Ag2 S4 W1 [I-42m, No. 121] (using the Ag<sub>2</sub>WSe<sub>4</sub> cell parameters) was studied in r²SCAN+rVV10, where its lowest ω<sub>opt</sub>(Γ) (< 0 if imaginary) equals 45.65 1/cm.
Within PBEsol, PbGeSi3 [R3m] (on the lattice of SnGeSi3) is found to have a lowest ω<sub>opt</sub>(Γ) (< 0 if imaginary) of 29.72 1/cm.
Within r2SCAN, As2 Cd2 K1 Rb1 [P-3m1, No. 164] (using the RbKCd<sub>2</sub>P<sub>2</sub> cell parameters) is found to have a lowest ω<sub>opt</sub>(Γ) (< 0 if imaginary) of 44.49 1/cm.
Within PBEsol, Ag1 Sc1 Se3 Zn1 [Cm, No. 8] is found to have a lowest ω<sub>opt</sub>(Γ) (< 0 if imaginary) of 30.23 1/cm.
Se1 Zn1 [R3m, No. 160] (-1% (0001) biaxial strain) was studied in Stillinger-Weber (force field), where its lowest ω<sub>opt</sub>(Γ) (< 0 if imaginary) equals 53.07 1/cm.
Ru5 Ta1 [Cmmm, No. 65] was studied in PBEsol, where its lowest ω<sub>opt</sub>(Γ) (< 0 if imaginary) equals 105.6 1/cm.
Al2 Ba1 Ca1 Hg2 [P-3m1, No. 164] was studied in BEEF-vdW, where its lowest ω<sub>opt</sub>(Γ) (< 0 if imaginary) equals 53.83 1/cm.
Hg1 Te1 [P4<sub>2</sub>/mnm, No. 136] (+0.5% (001) biaxial strain) was studied in Stillinger-Weber (force field), where its lowest ω<sub>opt</sub>(Γ) (< 0 if imaginary) equals 16.42 1/cm.